## cubic NiSi2 in Fm-3m, interstitial oxygen atom, in equilibrium with H2O and H2 at 1 bar each, compound phases excluded
r²SCAN+rVV10 on rescaled r²SCAN geometries results
remark: not checked against measurements
log₁₀ c_eq (dissolved O atoms per host atom, T = 100 °C): -18.3
log₁₀ c_eq (dissolved O atoms per host atom, T = 400 °C): -10.8
log₁₀ c_eq (dissolved O atoms per host atom, T = 800 °C): -7.2